Simulation summary

| Compound | Space group | Case | Theory | Calculated bandgap [eV] |
|---|---|---|---|---|
| Ba3CoV2O9 | P-3m1 | on the lattice of Ba3CoNb2O9 | DFT-HSE06 | 1.9 |